First-principles data

Formula; Symmetry; Case; Theory; Remark; Mean electron mass [electron masses]; observed
NaScTi2O6; P4/mmm; -; vdW-DF-C09; doubtful; 0.55; -
CdHgZnTe₃; #156; -; r2SCAN; -; 0.05; -
TiSn2HfO8; P-1; -; PW91; -; 1.03; -
ordered Hf₀.₇₅Ti₀.₂₅S₂; #10; -; LDA+U; doubtful; 0.57; -
rutile-type zinc difluoride; -; -; PBE+U; -; 0.44; -
NaLiB₂F₈; #38; -; PBE+D3(BJ); -; 0.67; -
Cs3Bi2Br9; P-3m1; +1.5% uniaxial strain along [1-100]; PBEsol; -; 0.37; -
SnPbSTe; #160; -; LDA; doubtful: the gap is so narrow that the bands may be inverted; 0.35; -
ordered Ge₀.₅Si₀.₅O₂; #69; at 4 GPa; r2SCAN; -; 0.56; -
SnSSe; #8; -; PBE+D3(BJ); -; 0.40; -
MgCdPb₂O₄; #107; +0.8% biaxial strain in the (001) plane; rVV10; doubtful: the gap is so narrow that the bands may be inverted; 0.31; -
NaAlTe₂; #140; -; LDA; -; 0.28; -
Pb₂ZrSnO₆; #123; at 4 GPa; r2SCAN; -; 0.29; -
B2 cesium iodide; -; at 2 GPa; SCAN; -; 0.46; CsI (CsCl type, Pm-3m) at ambient pressure: electron mass 0.42 m_e (band mass, not polaron mass)
YInGa₂N₄; #160; -; PBEsol; -; 0.26; -
Cs2Ni3P2I2; Fmm2; -0.5% biaxial strain in the (100) plane; PBEsol; -; 0.76; -
Mg5Zn2O7; C2/m; -; PBEsol; -; 0.31; -
PbMgSSe; Pmm2; -; r2SCAN; -; 0.44; -
Ba₂OBr₂; #65; -; r2SCAN; -; 0.61; -
tin carbide; #156; -; PBE; -; 0.07; -
21R-silicon carbide; -; +4.5% uniaxial strain along [1-100]; PBE; -; 0.40; unstrained SiC (phase not stated): electron mass 0.6 m_e (mean value)
Sr₂GaVO₆; #225; -; WC; -; 1.52; -
AuP₂SbSe₆; #5; on the lattice of AgP2SbSe6; r²SCAN+D3(BJ); -; 0.80; -
ordered Ga₀.₅Al₀.₅As; #8; -; r2SCAN; -; 0.11; -
SiO2; C2/c; -1.6% biaxial strain in the (010) plane; PBE; -; 0.53; SiO2 (amorphous): electron mass 0.5 m_e (film, tunnelling effective mass, thermally grown thin oxide, Fowler-Nordheim tunnelling)
brannerite-type cadmium metavanadate; #12; +3% biaxial strain in the (010) plane, other dimensions held; r²SCAN+rVV10; doubtful; 1.77; -
ordered Ge₀.₅Sn₀.₅Cl₂; #12; -; LDA; -; 0.54; -
Ca₂ZrPbO₆; #123; -; PBEsol; -; 0.24; -
SnSi3CGe3; Pmm2; -; r2SCAN; -; 0.25; -
ordered Ge₀.₅Si₂.₅N₄; #82; +1.6% biaxial strain in the (001) plane, other dimensions held; LDA; -; 0.65; -
yttrium niobate; #115; -; PBE; doubtful; 0.65; -
zinc silicon nitride; #160; -; MS2; -; 0.23; -